formula & case & method & remark & ΔE$_{rxn}$ per additional molecule for a coverage change from 4.35 to 5.21 nm⁻² (exothermic if negative) [eV] \\
\hline
bare (110)-oriented tantalum surface & ordered monolayer of the phosphonic acid C12H11O3P (R-PO(OH)2 → RPO3H* + ½ H2, R = biphenyl-4-yl) & BEEF-vdW on rev-vdW-DF2 geometries & not checked against measurements; a small difference, which magnifies errors; at one density or more, a proton has passed between the heads, so the equation gives their average form & 2.1 \\